First-principles data

Crystal & Space group & Case & Method & Remark & Result \\
\hline
InP & F$\bar{4}$3m & (110) APB, after in-plane rigid-body translation from the ideal structure, 3% compressive strain normal to the plane, including work against the constant stress, fault spacing 28 Å & DFT-r2SCAN & not checked against measurements; a shift away from the gap comes only from the repetition & calculated bandgap narrowing 0.303 eV; ΔE$_{VBM}$ (E$_{VBM}$ minus that of the perfect crystal) 0.321 eV; conduction-band-edge shift with respect to the defect-free crystal, ΔE$_{CBM}$ 0.018 eV \\
gas-phase dissociative electron attachment e⁻ + SiH2Et → SiH2⁻ + C2H5 & - & - & B2GP-PLYP-D3(BJ)//ωB97X-D3(BJ) & not checked against measurements & reaction threshold energy from thermochemistry at 0 K 1.59 eV \\